Calculated properties

Q: What does r2SCAN+rVV10 give for the reaction N-H* + HfCl4 → N-HfCl3* + HCl (first ligand exchange) on NH2/NH-terminated β-Si3N4(10-10) (4.5 NH2 nm⁻², 4.5 NH nm⁻²) (slab model with a 1.32 nm² lateral cell)?
A: The Hf-N bond length of the newly formed bond in the product is 2.02 Å.